Simulation summary

Sr2PtAuZn2Si4 (space group No. 21)
functional: r²SCAN
mean interatomic distance between platinum and its 4 nearest neighbouring atoms: 2.474 Å